Calculations on a Br atom (bonded to Hf) of intact adsorbed HfBr4 on Ru(0001)-p(2×2)-O (θ = 1/4, hcp sites) (at a coverage of 0.99/nm²) with r2SCAN ΔSCF on r2SCAN+rVV10 geometries (remark: its lab check passed, but had no case like this; partly dissociated, with a bond stretched by over 18%; a bond of the surface opens) yield a core-level Br 3d5/2 binding energy (from the Fermi level, calibrated to one measured line) of 68.75 eV. With HSE06 on r2SCAN geometries, we obtain for an O atom (bonded to 2 In, 1 Ga and 1 Zn; 3.45 Å from the defect) at an O vacancy (charge +2; the missing O was bonded to 2 In and 1 Zn; nearest metals In at 2.0 Å, In at 2.1 Å, Zn at 2.8 Å, Zn at 3.5 Å and Ga at 3.6 Å) in amorphous InGaZnO4 (remark: such values missed their lab check; a learned potential made the glass; includes a lasting rearrangement of the glass) a quadrupole coupling C_Q of ¹⁷O of 3.15 MHz. Calculations on an O vacancy near the interface of amorphous Al2O3 on amorphous InGaZn4O7 (5.0 Å into the amorphous InGaZn4O7 from interface 2, at a site bonded to 1 Ga + 3 In + 1 Zn) with HSE (remark: one site in one model; one charge is only metastable; the glass itself may hold the carrier; not converged with the cell's size; a lower structure may be missing; this method missed its lab check) yield a transition level above valence band of amorphous InGaZn4O7 (+2/+1) of 2.48 eV, a transition level below conduction band of amorphous InGaZn4O7 (+2/+1) of -0.01 eV, a transition level above valence band of amorphous Al2O3 (+2/+1) of 2.72 eV and a transition level below conduction band of amorphous Al2O3 (+2/+1) of 2.71 eV. Calculations on the gas-phase dissociation GaCl3(SMe2) → GaCl2(SMe2) + Cl with PBE0-D3(BJ)//ωB97X-D3(BJ) (remark: not checked against measurements) yield a bond dissociation energy at 0 K of 4.34 eV. With rev-vdW-DF2//r2SCAN+rVV10, we obtain for the reaction [C2H3O2]* + HfCl4 → Cl* + [C2H3O2]HfCl3* at a full inhibitor layer of acetic acid (bound by AcOH + OH* → C2H3O2* + H2O; 3.9 per nm²), less one molecule per cell, on amorphous Ta$_2$O$_5$ surface with an OH density of 4.7 nm⁻² (simulation cell cross-section 1.27 nm²) (remark: not checked against measurements; in the adsorbed product the ligand only bridges to the surface; one patch of a glass that a learned potential made; the slab has a lower form) a reaction energy (from the separated reactants to the adsorbed products) of -1.71 eV. With r2SCAN-D4//PBE0-D3(BJ), we obtain for the gas-phase reaction [LaF3]2 → 2 LaF3 (remark: not checked against measurements) a dissociation enthalpy at 298 K of 202.6 kJ/mol. With scalar-relativistic r2SCAN, we obtain for an isolated pair of neutral Al and Ar atoms (lowest electronic state found, classical scattering by the repulsive part of the potential, by centre-of-mass energy) (remark: not checked against measurements) a momentum-transfer cross section (at 100 eV) of 3.28 Å², a momentum-transfer cross section (at 300 eV) of 1.67 Å², a momentum-transfer cross section (at 1000 eV) of 0.736 Å² and a momentum-transfer cross section (at 3000 eV) of 0.305 Å². With HSE06 on r2SCAN geometries, we obtain for an O atom (bonded to 1 Ga and 3 Zn; 2.77 Å from the defect) at an O vacancy (charge 0; the missing O was bonded to 1 Ga and 3 Zn; nearest metals Ga at 1.6 Å, Zn at 1.8 Å, Zn at 2.5 Å, Zn at 2.7 Å and Ga at 3.6 Å) in amorphous Ga-Zn oxide (Ga:Zn = 1:1) (remark: such values missed their lab check; a learned potential made the glass) a quadrupole coupling C_Q of ¹⁷O of 2.04 MHz. With HSE06 + Boltzmann transport with a constant mean free path, we obtain for tetragonal Au$_2$Sc (space group #139) (crystal structure from r2SCAN) (remark: not checked against measurements) a transverse orbital magnetoresistance Δρ/ρ (averaged over three axes, with field times mean free path at 100 T nm) of 0.45 %, a transverse orbital magnetoresistance Δρ/ρ (averaged over three axes, with field times mean free path at 1000 T nm) of 18 %, a longitudinal orbital magnetoresistance Δρ/ρ (averaged over three axes, with field times mean free path at 100 T nm) of 0.25 % and a longitudinal orbital magnetoresistance Δρ/ρ (averaged over three axes, with field times mean free path at 1000 T nm) of 9.5 %. Calculations on HCOO* on Rh(111) (cell cross-section 1.01 nm^2) with r2SCAN+rVV10//rev-vdW-DF2 (remark: the slab's lower magnetic state isn't used) yield a mean formation energy per adsorbate (1.0 per nm², against H2O(g), CH4(g) and H2(g)) of 1.17 eV, a mean formation energy per adsorbate (3.0 per nm², against H2O(g), CH4(g) and H2(g)) of 1.12 eV, a mean formation energy per adsorbate (5.0 per nm², against H2O(g), CH4(g) and H2(g)) of 1.13 eV, a mean formation energy per adsorbate (6.0 per nm², against H2O(g), CH4(g) and H2(g)) of 1.12 eV, a mean formation energy per adsorbate (7.0 per nm², against H2O(g), CH4(g) and H2(g)) of 1.13 eV and a mean formation energy per adsorbate (7.9 per nm², against H2O(g), CH4(g) and H2(g)) of 1.16 eV. Calculations on the reaction Si-O + HF → Si-F + H-O of one molecule with one Si-O bond in ordinary-density a-SiO$_2$ constructed with a bond-switching algorithm (at one 1.64 Å bond picked for a low product, with the attacked Si bonded to 4 O, and the leaving O to 2 Si at an angle of 143° to the bond, before the molecule comes) with r2SCAN+rVV10 (remark: the glass is a bond-switching model) yield a Bader charge of the attacked Si of 3.26 e and a Bader charge of the leaving O of -1.63 e. With PBE0-D3(BJ)//ωB97X-D3(BJ), we obtain for the gas-phase dissociation Mo(iPrCp)2 → Mo(iPrCp) + iPrCp (remark: not checked against measurements) a bond dissociation energy at 0 K of 5.42 eV.